Calculated properties

With HSE06, we obtain for a vacancy–zinc defect pair (V_Ga–Zn_Ga) in hexagonal GaN (spin magnetic moments of 1 and 0 μB in charge states +1 and 0, respectively) (remark: the same atoms are lower as another defect; such energies were too low in their lab check) a vertical emission energy if radiative (electron capture at charge +1) of 1.43 eV, a vertical photoionization energy (electron release from charge 0) of 2.65 eV, a vertical emission energy if radiative (hole capture at charge 0) of 0.56 eV and a vertical photoionization energy (hole release from charge +1) of 1.78 eV.